First-principles data

hexagonal Sn3Zn2O8 [P63mc] by r2SCAN => mean on site force constant (Zn) 131 N/m, mean on site force constant (Sn) 431 N/m, mean on site force constant (O) 215 N/m
Sr2SeO5 [I4mm] by r2SCAN => electronic permittivity 3.11, ionic permittivity 11.2, refractive index 1.76, birefringence 0.074, reflectance below the gap 0.076, electronic polarisability 11.7 Å³ per formula unit
tetragonal WTiN2 [P4/mmm], 4f core orbital of tungsten, reference: tungsten, in space group 229 by r2SCAN => binding energy from the Fermi level 32.41 eV, binding energy shift 1.01 eV, initial state part of the shift 1.51 eV, screening part of the shift -0.51 eV
triclinic tristrontium tetraphosphate [P-1] by r2SCAN => rms displacement along one axis at 298 K (Sr) 0.097 Å, rms displacement along one axis at 298 K (P) 0.082 Å, rms displacement along one axis at 298 K (O) 0.112 Å